Computed values

| formula | case | functional | remark | energy of the substitutional Ru above the most stable state of Ru there [eV] | energy of the pair of substitutional Ru and a vacancy on Rh sites above the most stable state of Ru there [eV] |
|---|---|---|---|---|---|
| Ru interfacial diffusion along the coincidence boundary between Rh(111) and 3C-SiC(111) terminated by Si | matched at 4:3 surface cells, rotated by 30°, SiC strained by 0.7% and 0.7% | RPBE | the same calculation in r2SCAN missed its lab check; an idealized interface | 0.00 | 1.36 |